DFT results

According to r²SCAN+U+rVV10, NH₄Fe(HCO₂)Cl₂ (C2/c) has a V_zz(Cl) of -4.20 ×10²¹ V/m², a (V_xx − V_yy)/V_zz at the Cl site of 0.17, an abs(C_Q) for Cl of 8.29 MHz and a highest NQR transition frequency for Cl of 4.16 MHz.
At the r2SCAN meta-GGA level, AlAgCa₄ (P4/mmm) shows a V_zz(Ag) of -1.66 ×10²¹ V/m², a (V_xx − V_yy)/V_zz at the Ag site of 0.00, a V_zz(Al) of -1.25 ×10²¹ V/m², a (V_xx − V_yy)/V_zz at the Al site of 0.00, an abs(C_Q) for Al of 4.43 MHz and a highest NQR transition frequency for Al of 1.33 MHz.